First-principles data

| compound | symmetry | case | method | N(E) within ~0.2 eV of E<sub>F</sub> [states/eV per atom] |
|---|---|---|---|---|
| monoclinic ZrWS<sub>3</sub>Se | Pm | - | rev-vdW-DF2 | 0.524 |
| HfZrN2 | P-6m2 | started as P-6m2 | GGA-PBEsol | 0.261 |